{"compound": "Sr2HfTiO6", "space_group": "Pmm2", "method": "MACE-MPA-0 (machine-learned potential)", "remark": "without LO-TO splitting", "highest optical phonon frequency at Γ [1/cm]": 776}